DFT results

- Ag3SnTe3 (P21/c): r²SCAN+rVV10 formation energy -0.05 eV per atom